At the r²SCAN+rVV10 level, neutral C at an interstitial site in trigonal MnHfAs2 in P-3m1, No. 164 (32-atom cell, from the pure elements) (remark: doubtful: it includes the strain energy of another functional's geometry) shows a formation energy of 2.28 eV.

At the PET-MAD-S 1.6+D3(BJ) (machine-learned potential) level, a (1 1 0)-oriented surface of orthorhombic BaCaCdPAs in Cmc21, No. 36 (12.7 Å film) shows a surface energy of 1.09 J/m².

According to MACE-MPA-0 (machine-learned potential), Mn at the Al position in tetragonal RuAl2 in I4/mmm, No. 139 (1 in 32) has a substitution energy of 1.15 eV.

At the HSE06 level, a slab cut parallel to the (001) plane of SrCa4Au2 (about 8 Å thick (on the ordered crystal's own axes), with Ba for the outermost Ca) (remark: doubtful: this k-mesh is coarse for a metal) shows a work function of 2.17 eV.